First-principles data

formula & symmetry & case & method & calculated band gap [eV] \\
\hline
magnesium boronitride & P4/mmm, #123 & -2% isotropic strain within the (001) plane & DFT-HSE06 & 1.5 \\